Calculated properties

InGaZnO4 [P2/m], Li migration by the interstitial mechanism, with its cations ordered, path: the lowest for long-range travel along one line, charge +1 by HSE06 (remark: a rival form or path lies close; not checked against measurements) => activation volume for migration (positive when the barrier increases with pressure) 2.7 Å³, rate of change of the diffusion barrier with equibiaxial tensile strain in the (001) plane 0 meV/%, change in migration barrier per unit tensile strain, uniaxial stress along [100] -40 meV/%
zinc oxide (ZnO), As-for-O substitution (As_O) by DD-RSH-CAM (remark: this method missed its lab check on levels) => zero-phonon line energy E_ZPL for capture of a hole by the defect with charge -1 2.93 eV, dFC (hole capture, initial charge state -1) 0.68 eV, average phonon energy for hole capture in charge state -1 52 meV, lower limit of the Huang-Rhys parameter for hole capture at q = -1 13.0, classical activation energy for non-radiative capture of a hole by the defect with charge -1 1.86 eV, emission peak energy for radiative hole capture in charge state -1 2.25 eV